With r²SCAN, we obtain for MnNi$_4$Pd (F$\bar{4}$3m, cubic) (spins up-up-down-down) a near-Fermi-level density of states (DOS, window half-width ≈ 0.4 eV) of 1.195 states/eV per atom and a maximum site-projected spin moment of 4.089 Bohr magnetons. Calculations on Ta3Nb3W4Mo4 (Amm2) (Amm2 order with 33% unlike pairs) with r²SCAN yield a near-Fermi-level density of states (DOS, window half-width ≈ 0.4 eV) of 0.610 states/eV per atom and an energy relative to the ordered Cmmm structure of -2.696 meV atom⁻¹. Calculations on Al$_8$Cu$_4$Zr (I4/mmm, tetragonal) with HSE06 yield a near-Fermi-level density of states (DOS, window half-width ≈ 0.4 eV) of 0.275 states/eV per atom. Calculations on Ni5Co2Ag4 (Cm) with PBEsol yield a near-Fermi-level density of states (DOS, window half-width ≈ 0.4 eV) of 1.189 states/eV per atom, an electron spin polarization in an energy window around E$_F$ of -68.63 % and a maximum site-projected spin moment of 1.837 Bohr magnetons. With r²SCAN+D3(BJ), we obtain for CGe$_2$Si$_3$ (P$\bar{4}$m2, tetragonal) a near-Fermi-level density of states (DOS, window half-width ≈ 0.4 eV) of 0.072 states/eV per atom. With LDA, we obtain for HfTe$_8$Ti$_2$Zr (P2/m, monoclinic) (-2.25% uniaxial strain along [100]) a near-Fermi-level density of states (DOS, window half-width ≈ 0.4 eV) of 0.456 states/eV per atom. With HSE06, we obtain for MgNi$_2$Te$_3$ (P6$_3$22, hexagonal) (+1.6% biaxial strain in the (0001) plane) a near-Fermi-level density of states (DOS, window half-width ≈ 0.4 eV) of 0.420 states/eV per atom, an E$_{strain}$ of 3.651 meV atom⁻¹ and a half-trace of the in-plane stress tensor (compression negative) of 1.803 GPa. With MS1, we obtain for Co$_2$Ti$_5$ (C2/c, monoclinic) (remark: doubtful: the average over energy may be far from the value at the Fermi level itself, and can even change the other way) a near-Fermi-level density of states (DOS, window half-width ≈ 0.4 eV) of 0.899 states/eV per atom. Calculations on L10 MnNi (P4/mmm, tetragonal) (on the lattice of RuMn) with WC yield a near-Fermi-level density of states (DOS, window half-width ≈ 0.4 eV) of 1.100 states/eV per atom and a maximum site-projected spin moment of 3.103 Bohr magnetons. Calculations on AgF$_{12}$Sb$_2$ (P$\bar{1}$, triclinic) (+1.6% biaxial strain in the (001) plane, other dimensions held) with r²SCAN+D3(BJ) (remark: doubtful: the average over energy may be far from the value at the Fermi level itself, and can even change the other way) yield a near-Fermi-level density of states (DOS, window half-width ≈ 0.4 eV) of 0.205 states/eV per atom. Calculations on Bi$_2$P$_2$ScTi$_3$ (P3m1, trigonal) (P3m1 order with 24% unlike pairs) with LDA (remark: doubtful: a label or description may not fit the structure that was computed) yield a near-Fermi-level density of states (DOS, window half-width ≈ 0.4 eV) of 0.667 states/eV per atom. Calculations on MnNiSi (Cm, monoclinic) with PBEsol yield a near-Fermi-level density of states (DOS, window half-width ≈ 0.4 eV) of 0.643 states/eV per atom and a maximum site-projected spin moment of 1.976 Bohr magnetons.